Crystal	System	Theory	Remark	Result
Si	S-vacancy complex, most stable configuration of each charge state	HSE	a charge isn't stable at this strain	formation energy shift for q = -1 at E$_F$ = E$_V$ under -2% in-plane biaxial strain on (001), energetically preferred orientation -589 meV; formation energy shift for q = -1 at E$_F$ = E$_V$ under +2% in-plane biaxial strain on (001), energetically preferred orientation -32 meV; formation energy at -1% strain under [110] uniaxial stress relative to the unstrained crystal, charge state -1, energetically most favourable orientation, Fermi level at the valence band maximum -256 meV
H-passivated 4H-SiC(000$\bar{1}$), one H on each outermost C, after 24.4 O per nm² have been taken up	reaction O(g) → O(surface), simulation cell with a 0.98 nm² cross-section parallel to the surface	RPBE//r2SCAN+rVV10	r2SCAN+rVV10 missed its lab check on metals; a rebuilt layer, which a real surface needn't reach; on the hexagonally stacked one of this polytype's two terraces	ΔE$_r$ averaged over coverage from 0 to this value -5.73 eV
O vacancy near the o-HfO$_2$(100)/a-Al$_2$O$_3$ interface	o-HfO$_2$, 0.8 Å from interface 1, 1×Al + 2×Hf coordination	HSE	one site in one model; this method missed its lab check	defect level (+1/0) above E$_V$ of a-Al$_2$O$_3$ 4.32 eV; (+1/0) charge transition level below the CBM of amorphous Al$_2$O$_3$ 1.12 eV; thermodynamic transition level (0/-1) with respect to the valence band maximum of orthorhombic HfO$_2$ 5.50 eV; thermodynamic (0/-1) charge-state transition level below the CB minimum of orthorhombic-phase HfO$_2$ 0.53 eV; defect level (0/-1) above E$_V$ of a-Al$_2$O$_3$ 5.17 eV; (0/-1) charge transition level below the CBM of amorphous Al$_2$O$_3$ 0.26 eV
Pd(001)/w-AlN(0001)/Pd(001) capacitor in short circuit	8 cation planes in the film, lattice mismatch taken up by straining the fcc palladium, sharp-interface monodomain model	RPBE on r2SCAN+rVV10 geometries	not checked against measurements	out-of-plane electric field E$_z$ inside the film (negative if antiparallel to P) -2.6 MV/cm
a-InGaZnO (In:Ga:Zn = 2:1:3)	O atom (bonded to 1 In and 2 Zn; to 1 In and 3 Zn without the defect; 3.12 Å from the defect) at an O vacancy holding one H (charge -1; as H on metal; the missing O was bonded to 3 In and 1 Zn; nearest metals In at 2.0 Å, Zn at 2.4 Å, In at 2.4 Å, In at 2.5 Å and Zn at 2.9 Å)	LAK on r2SCAN geometries	such values missed their lab check; a learned potential made the glass; metals trap two of the electrons, and in HSE06 such forms are almost never as stable as charge +1; includes a lasting rearrangement of the glass	C_Q(¹⁷O) -3.34 MHz
Mn interstitial in hydrogenated amorphous silicon nitride (a-SiN:H, 20 at.% H)	midgap Fermi level	r²SCAN	not checked against measurements; the glass is a bond-switching model; no lower charge was tried; the guest binds to a flaw of the glass in some cells	stable charge state q 0.00 e
CoSi2	B step (close-packed, with a triangular microfacet) on the (111) surface, fluorite structure, unreconstructed, one layer high	GGA-PBEsol	not checked against measurements; not resolved from the numerical error	step interaction parameter A (E$_{int}$/L = A/w² for step length L and terrace width w) 375 meV Å
one additional Rh atom in normal-density a-SiO$_2$ (bond-switching model)	midgap Fermi level	DD-PBE0 on r2SCAN geometries	not checked against measurements; the glass is a bond-switching model	stable charge state q 1 e